First-principles data

Calculations on GeZr4O10 in I4/mmm with MACE-MPA-0 (machine-learned potential) yield a formation energy of -2.97 eV/atom.
Calculations on AgIn2 in C2/m, #12 with GGA-PBE (remark: doubtful: it includes the strain energy of another functional's geometry) yield a formation energy of 0.04 eV/atom.
Calculations on CdSnW2O8 in P2, #3 with GGA-PBE yield a formation energy of -1.85 eV/atom.
With r²SCAN, we obtain for Cs2HgCl4 in P2_1, #4 (remark: doubtful: it includes the strain energy of another functional's geometry) a formation energy of -1.68 eV/atom.
With GGA-PBE, we obtain for CdZnSe2 in P-4m2, #115 a formation energy of -0.63 eV/atom.
Calculations on PbTi2GeO6 in P4mm with r²SCAN yield a formation energy of -2.49 eV/atom.
Calculations on Ni3Cu3Sn2 in Pmm2, #25 with PET-OMat-S (machine-learned potential) yield a formation energy of -0.08 eV/atom.
With GGA-PBE, we obtain for Hf2ZrCr2Si3 in Cmcm, #63 a formation energy of -0.61 eV/atom.
With PET-OMat-S (machine-learned potential), we obtain for Ta3Cr3N4 in P4mm, #99 a formation energy of -0.75 eV/atom.
With GGA-PBEsol, we obtain for Bi2FeAlO6 in R3, #146 a formation energy of -1.67 eV/atom.
With GGA-PBE, we obtain for PtAg3CuAl3 in P4mm, #99 a formation energy of -0.18 eV/atom.
Calculations on GaInBN3 in P3m1, #156 with GGA-PBE yield a formation energy of 0.00 eV/atom.